compound; symmetry; method; remark; formation energy [eV/atom]
PtHf2Se4TeS; Cm, No. 8; rev-vdW-DF2; -; -0.98
SnInCuTe3Se; P1, No. 1; HSE; -; -0.36
Zn2Cu4Ge2SeS3Te4; Cm, No. 8; optPBE-vdW; doubtful: it includes the strain energy of another functional's geometry; -0.28
PbBa7Si4O16; Pm, No. 6; SCAN+rVV10; doubtful: it includes the strain energy of another functional's geometry; -3.21
Sn4GeS5Se5; Cm, No. 8; PET-OMat-S (machine-learned potential); doubtful: it includes the strain energy of another functional's geometry; -0.28
Ni4CuRhAl8; Cmmm; PET-OMat-S (machine-learned potential); -; -0.17
Sc2Ni6B; Fm-3m; DFT-LDA; doubtful: it includes the strain energy of another functional's geometry; -0.55
Al3CuRh2; P4/mmm, No. 123; PET-OMat-S (machine-learned potential); -; -0.79
Ni2Co2Pd2Ge3; Amm2, No. 38; SevenNet-0 (machine-learned potential); -; -0.35
RuB (ruthenium monoboride); I4_1md, No. 109; r2SCAN+rVV10; doubtful: it includes the strain energy of another functional's geometry; -0.26
Bi4Pt2Rh; C2/m, No. 12; GGA-PBEsol; -; -0.23
Sn2PbCaTe2S2; Imma, No. 74; DFT-LDA; doubtful: it includes the strain energy of another functional's geometry; -0.78